Calculated properties

Formula & Space group & System & Functional & Remark & Near-Fermi-level density of states (DOS, window half-width ≈ 0.4 eV) [states/eV per atom] \\
\hline
Ag & - & substitutional germanium (Ge$_\text{Ag}$), 1/27 substitution & HSEsol & doubtful & 0.239 \\
TiRh$_{2}$Pd & P4/mmm, No. 123 & - & PBEsol & - & 0.811 \\